With r²SCAN, we obtain for Cu4SbP10 (space group R3m) a density of 4.21 g/cm³, an energy above competing phases of 25 meV/atom, a cohesive energy of 3.59 eV/atom and a states at Fermi level of 0.20 per eV per atom.
With r²SCAN, we obtain for Lu2Sn2O7 (space group Fd-3m) a density of 8.50 g/cm³, an energy above competing phases of -18 meV/atom and a cohesive energy of 5.98 eV/atom.
With r²SCAN, we obtain for Y7Ta3O18 (space group P-1) a density of 6.76 g/cm³, an energy above competing phases of 30 meV/atom and a cohesive energy of 7.36 eV/atom.
Calculations on Sc6Ru7Ga16 (space group Fm-3m) with r²SCAN+rVV10 yield a density of 7.50 g/cm³, an energy above competing phases of 52 meV/atom, a cohesive energy of 4.72 eV/atom and a states at Fermi level of 0.44 per eV per atom.